Computed values

Calculations on the gas-phase addition OsO4 + NH3 → OsO2(NH2O)(OH) with ωB97X-D3(BJ) yield a Hirshfeld partial charge on Os in the reaction product of 0.74 e and a Hirshfeld partial charge on N in the reaction product of -0.16 e.